Simulation summary

amorphous In-Ga oxide (In:Ga = 2:1), O atom (bonded to 3 In and 1 Ga; 3.65 Å from the defect) at an O vacancy (charge +2; the missing O was bonded to 4 In; nearest metals In at 2.3 Å, In at 2.4 Å, In at 2.5 Å, In at 2.8 Å and In at 3.0 Å) by HSE06 on r2SCAN geometries (remark: such values missed their lab check; a learned potential made the glass) → quadrupole coupling C_Q of ¹⁷O -2.27 MHz
non-crystalline Ga-Zn oxide of metal composition Ga:Zn = 2:1, O atom (bonded to 2 Ga and 1 Zn; 2.72 Å from the defect) at an O vacancy holding one H (charge +1; as H on metal; the missing O was bonded to 2 Ga and 1 Zn; nearest metals Ga at 1.7 Å, Zn at 3.0 Å, Ga at 3.0 Å, Ga at 3.2 Å and Ga at 3.5 Å) by LAK on r2SCAN geometries (remark: such values missed their lab check; a learned potential made the glass; includes a lasting rearrangement of the glass) → quadrupole coupling C_Q of ¹⁷O 4.07 MHz
amorphous Ga2O3, O atom (bonded to 4 Ga; 3.76 Å from the defect) at interstitial H (charge +1; as a hydroxyl; nearest metals Ga at 2.4 Å, Ga at 2.4 Å, Ga at 2.6 Å, Ga at 2.7 Å and Ga at 3.4 Å) by HSE06 on r2SCAN geometries (remark: such values missed their lab check; a learned potential made the glass; the sign means little, as η is near 1) → quadrupole coupling C_Q of ¹⁷O -2.68 MHz
amorphous In-Ga-Zn oxide (In:Ga:Zn = 10:1:1), O atom (bonded to 2 In and 1 Ga; to 3 In and 1 Ga without the defect; 2.56 Å from the defect) at an O vacancy (charge +2; the missing O was bonded to 3 In and 1 Ga; nearest metals Ga at 2.2 Å, In at 2.3 Å, In at 2.8 Å and Ga at 3.9 Å) by HSE06 on r2SCAN geometries (remark: such values missed their lab check; a learned potential made the glass; includes a lasting rearrangement of the glass) → quadrupole coupling C_Q of ¹⁷O 5.30 MHz